Calculated properties

harmonic transition-state theory on RPBE//rev-vdW-DF2 predicts that AlH(CH3)2(ads) → Al(CH3)2(ads) + H(ads) on iPr-dad-precovered (1.2 nm⁻²) Al/Ni-terminated NiAl(110) (1.64 nm² cell, iPr-dad: 1,4-diisopropyl-1,4-diazabutadiene) has a 200 °C forward rate constant, log10(k/s⁻¹) of 11.8, a 300 °C forward rate constant, log10(k/s⁻¹) of 12.0, a 400 °C forward rate constant, log10(k/s⁻¹) of 12.2, a log10(k_rev/s⁻¹) at 300 °C, per site at unit coverages of 11.3 and a log10 of the reactive sticking probability at 300 °C, assuming no blocking by the layer of -0.1.

RPBE//rev-vdW-DF2 gives H2O2* → 2 OH* on Rh(111) with 1.9 EtCp/nm² preadsorbed (1.57 nm² cell) (remark: any barrier to entering the layer is left out) a transition-state level on the energy profile, with the gas-phase reactant as zero of 0.08 eV.

detailed balance with unit sticking on optB88-vdW//rev-vdW-DF2 gives CH3Cl adsorbed on Hf/N-terminated HfN(100) (remark: the same calculation in rev-vdW-DF2 missed its lab check on binding energies) a log10 of the desorption rate constant in s⁻¹ at 200 °C of 8.6, a log10 of the desorption rate constant in s⁻¹ at 300 °C of 9.6 and a log10 of the desorption rate constant in s⁻¹ at 400 °C of 10.3.

DFT (r2SCAN) predicts that an In dopant on a C site in Ta2AlC [P6_3/mmc] (remark: not checked against measurements) has a dissolution energy of In with bulk In and diamond as reference states of 9.72 eV.

binary-encounter-Bethe (BEB) theory on G0W0 levels//ωB97X-D3(BJ) gives gaseous AlF3(SMe2) (name: (dimethyl sulfide)trifluoroaluminium) (remark: not checked against measurements) a 100 eV total electron ionisation (EI) cross-section of 14.6 Å², a 200 eV total electron ionisation (EI) cross-section of 12.3 Å², a 500 eV total electron ionisation (EI) cross-section of 7.56 Å² and a 1000 eV total electron ionisation (EI) cross-section of 4.67 Å².

r2SCAN+rVV10 gives polar o-HfO2 with 6.25% of the cations replaced by Ba and 3.12% of the O sites left vacant as compensation ((111) film at 0% biaxial strain, one quasi-random Hf30Ba2O62 cell, single domain, axis 1 the long one and 3 along the polarization as counted from fluorite) (remark: not checked against measurements) an elastic constant C44 of 93 GPa, an elastic constant C55 of 84 GPa and an elastic constant C66 of 112 GPa.

ωB97M-V/SMD//B3LYP-D4 with 12 explicit outer waters gives Cu(C9H6NO)(H2O)3⁺ (aq) (square pyramidal, doublet, ligand bound by 1 phenolic O and 1 ring N; ligand, in any protonation state: 8-hydroxyquinolinate) an intrinsic atomic orbital charge summed over the explicit outer waters of 0.18 e.

LAK on r2SCAN geometries predicts that an O atom (bonded to 2 In and 2 Zn; 3.47 Å from the defect) at an O vacancy (charge 0; the missing O was bonded to 3 Zn; nearest metals Zn at 1.5 Å, Zn at 1.7 Å, Zn at 1.7 Å, Zn at 2.9 Å and Zn at 3.2 Å) in amorphous InZnO_x (In/Zn = 1/2) (remark: such values missed their lab check; a learned potential made the glass; the sign means little, as η is near 1) has a ¹⁷O C_Q of -2.78 MHz.

HSE06 on r2SCAN geometries predicts that an O atom (bonded to 4 Zn; 3.44 Å from the defect) at interstitial H (charge -1; as a hydroxyl; nearest metals Zn at 2.5 Å, Zn at 2.5 Å, Zn at 2.6 Å, Zn at 2.7 Å and In at 2.9 Å) in amorphous InZnO_x (In/Zn = 1/5) (remark: such values missed their lab check; a learned potential made the glass; it may ionize in a larger cell; metals trap two of the electrons, and in HSE06 such forms are almost never as stable as charge +1; includes a lasting rearrangement of the glass; the sign means little, as η is near 1) has a ¹⁷O C_Q of -2.09 MHz.

LAK on r2SCAN geometries predicts that C-doped GaSb (F-43m, 2.7×10²⁰ cm⁻³, 1.56% of Sb sites substituted) (periodic array of neutral dopants, at the undoped r2SCAN+rVV10 lattice, no spin-orbit coupling) (remark: not checked against measurements) has a conduction valley offset ΔE_L from the band edge (undoped host) of 0.129 eV, a change in L-valley energy upon doping, measured from the conduction band edge of 0.076 eV, a CBM-referenced energy of the pristine host's conduction valley at 0.81 of the Γ→X path of 0.464 eV and an energy shift upon doping of the conduction valley at 0.81 of the Γ–X distance, measured from the band edge of 0.117 eV.

r2SCAN+rVV10 predicts that the band of the skeletal bend at C bonded to three C and Ru (mixed with the skeletal bend at Ru bonded to five C and two O; the 4th highest in wavenumber of 4 such; one mode per cell) at the reacting site after the step O-H* + Ru(EtCp)(dmpd) → O-Ru(dmpd)* + EtCpH (dmpd = 2,4-dimethylpentadienyl) on α-cristobalite SiO2(101) with 4.9 single silanols per nm² (1.6 nm² cell) (remark: such values missed their lab check in r2SCAN+rVV10; the product may have lower forms) has a wave number (harmonic) of 439 cm^-1 and a harmonic frequency with H replaced by D of 371 cm^-1.

optB88-vdW//rev-vdW-DF2 gives the reaction BH2F* → BH2* + F* on Pt(111) (remark: the same calculation in rev-vdW-DF2 missed its lab check; only an estimate, as no saddle converged; a reactant or product has no intact minimum) a transition-state level on the energy profile, with the gas-phase reactant as zero of -0.09 eV.